Computed values

We ran SG4 on Fe_Mo (next to 4 S and 2 Se) in orthorhombic VMo3S4Se4 [No. 44] (1 out of 6) and found that its density of states within about 0.4 eV of the Fermi level is 0.169 states/eV per atom.